{"compound": "Ag2GaAlSe4", "space_group": "I-4", "method": "PET-OMat-S+D3(BJ) (machine-learned potential)", "lowest optical phonon frequency at Γ (imaginary shown as negative) [cm⁻¹]": 14.52, "lattice thermal conductivity (κ_xx + κ_yy + κ_zz)/3 at room temperature [W/(m·K)]": 0.712, "κ_lat ⊥ c at room temperature [W/(m·K)]": 0.734, "κ_L along the c axis at room temperature [W/(m·K)]": 0.668, "orientation-averaged phonon thermal conductivity at room temperature for isotopically pure material [W/(m·K)]": 0.714}
{"compound": "Pd2NiSn", "space_group": "P4/mmm", "method": "BLYP", "formation energy [eV atom⁻¹]": -0.20}
{"compound": "Rb2LiTlCl6", "space_group": "Fm-3m", "method": "DFT (PBEsol)", "calculated E_g^dir [eV]": 1.625}
{"compound": "ordered In0.5Ga0.5As0.5Sb0.5", "space_group": "Pmm2", "system": "-4.5% uniaxial strain along [100]", "method": "DFT (PBEsol)", "E(ε) − E(0) [meV per atom]": 12.51, "uniaxial stress (tension positive) [GPa]": -3.189}